Calculated properties

Q: What does DFT-r2SCAN give for SrIr<sub>2</sub>Zn<sub>9</sub> (#141)?
A: The hyperbolic bandwidth is 0.00 eV and the average interband contribution to Im(ε) in the 800–2500 nm range is 49.